Computed values

When a (11-20)-oriented surface of AcCuTeO6 in P312 (10.4 Å slab) is calculated with BEEF-vdW (remark: doubtful: it includes the strain energy of another functional's geometry), the surface formation energy is 1.0 J/m2.
We ran r2SCAN meta-GGA on a (101)-oriented surface of intermetallic Co3Ni2Al5 in P4/mmm (11.1 Å slab) (remark: doubtful: the cells may be in different spin or electronic states, so their differences needn't come from the stated change) and found that its surface formation energy is 2.6 J/m2.
We ran r2SCAN meta-GGA on the (010) surface of Sc3Ru2Co in Cmmm (19.9 Å film) and found that its surface formation energy is 2.1 J/m2.
We ran r2SCAN meta-GGA on a (110)-oriented surface of indium telluride In3Te in P4/mmm (5.6 Å slab) and found that its surface formation energy is 0.3 J/m2.